Computed values

At the HSE06-D3(BJ) on r²SCAN+rVV10 geometries level, O2/SiO2 (single molecule on a pristine free-standing hexagonal bilayer) (in its well within the opening) shows a net spin moment of 2 μB and a theoretical gap between the filled and empty levels at Γ (in a periodic sheet of 84 atoms) of 4.27 eV. According to B2GP-PLYP-D3(BJ)//ωB97X-D3(BJ), the gas-phase DI process e⁻ + Cr(PF3)3 → 2e⁻ + Cr(PF3)2⁺ + PF3 (remark: not checked against measurements; a ground state's spin is unsure) has a thermochemical threshold energy at 0 K of 6.48 eV. At the r²SCAN+rVV10 level, the band of the symmetric N-H stretch of NH2 bonded to Mo (one mode per cell) at the reacting site after the step N-MoF5* + NH3 → N-MoF4(NH2)* + HF (earlier: MoF6 binds at N-H and loses F as HF; one surface proton had also moved) on (0001)-oriented β-Si3N4 with 6.0 NH2 and 6.0 NH surface species per nm² (A_cell = 1.5 nm²) (remark: the product may have lower forms) shows a mean length of the stretching bonds of 1.012 Å and a Cartesian force constant between the bond's two atoms (along the bond) of 42.3 eV/Å². At the PBEsol at r²SCAN's lattice level, interstitial H (H_i) in α-Al2O3 (charge -1, S6 symmetry, local vibrational mode: the highest of 2, an asymmetric Al-H-Al stretch) (remark: rough, as the stretch pulls hard on its neighbours) shows a harmonic wavenumber of 2121 cm-1. According to TASK, interstitial H near the interface of amorphous Al2O3 on β-Ga2O3(-201) (0.0 Å into the β-Ga2O3 from interface 2, bonded to 1 O at charge +1, bonded to 1 Ga at charge -1) (remark: one site in one model; its depth differs with its charge; the same calculation in HSE06 missed its lab check) has a transition level above valence band of β-Ga2O3 (+1/-1) of 3.33 eV. According to r2SCAN meta-GGA, In-doped wurtzite AlN with In on 8.33% of cation sites ((0001) film, equibiaxial strain +1%, one SQS realization (Al44In4N48), single polarization domain) (remark: not checked against measurements) has an elastic constant C11 of 367 GPa, an elastic constant C12 of 121 GPa, an elastic constant C13 of 103 GPa, an elastic constant C33 of 344 GPa and an elastic constant C44 of 117 GPa. At the RPBE ΔSCF on r²SCAN+rVV10 geometries level, a surface Ir atom (bonded to 9 Ir, and to Al of the adsorbate; 1.3 Å below the adsorbate-free surface's top heavy atom) beside reacted AlMe2Cl (split into CH3AlCl (on Ir and O) and CH3 (on O)) on O-covered Ir(111) (0.25 ML, fcc sites, 2×2) (areal coverage of 0.98 per square nanometer) (remark: its lab check passed, but had no case like this; other products may be lower) shows a core-level Ir 4f7/2 binding energy (from the Fermi level, calibrated to one measured line) of 60.43 eV and a core-level Ir 4f7/2 binding-energy shift (relative to the substrate's own line) of -0.38 eV. According to ωB97M-V/SMD//B3LYP-D4, the intermediate in the aqueous cleavage of the Si-Cl bond of SiCl3-Cl by F⁻ (3 further explicit waters, etchant at 1 mol/L, associative path; at this point: adduct) has a Si-Cl Wiberg bond order (bond to the leaving group) of 0.80, an intrinsic atomic orbital charge on the central Si of 1.29 e, an intrinsic atomic orbital charge on the leaving Cl of -0.38 e and a Si-F Wiberg bond order (new bond) of 0.49.